{"compound": "FeAlO(PO₄)", "space_group": "No. 14", "system": "(010) surface, outermost layer O, subsurface AlO₂", "method": "r2SCAN+U", "surface energy per unit area [J/m^2]": 1.35}